Computed values

gaseous Pt(NH2)3F3
functional: PW6B95-D3(BJ)//ωB97X-D3(BJ)
remark: spin-contaminated
singlet–triplet splitting E(T) − E(S): 17.1 kJ/mol